Calculated properties

Within DFT (r2SCAN), the V(Rh)⁰ defect in F₆RhY (#148) (supercell size: 32 atoms) is found to have an avg. 1NN radial relaxation around the defect (+ outward, − inward) of 0.519 Å and a maximum host-atom displacement Δr_max of 0.977 Å.